Task: estimate the rev-vdW-DF2 result for the (110) surface of TiAuZn2 (space group F-43m) (8.8 Å film) (remark: doubtful: it includes the strain energy of another functional's geometry).
Answer: E$_{surf}$ 1.40 J/m²

Q: What does hybrid DFT (HSE06) give for the (101) facet of tetragonal Y$_{2}$RhAl$_{4}$Ge$_{2}$ (space group I4/mmm) (slab thickness = 8.1 Å) (remark: doubtful: it includes the strain energy of another functional's geometry)?
A: The E$_{surf}$ is 1.47 J/m².

Q: What does DFT (r2SCAN) give for the (010) facet of orthorhombic Ba$_{3}$Ga$_{2}$Ge$_{2}$ (space group Immm) (slab thickness = 12.4 Å)?
A: The E$_{surf}$ is 0.87 J/m².

Task: estimate the r²SCAN+SOC result for the (11$\bar{2}$0) facet of rhombohedral BaSr$_{2}$Mg$_{2}$In$_{2}$ (space group R$\bar{3}$m) (slab thickness = 7.8 Å) (remark: doubtful: it includes the strain energy of another functional's geometry).
Answer: E$_{surf}$ 0.64 J/m²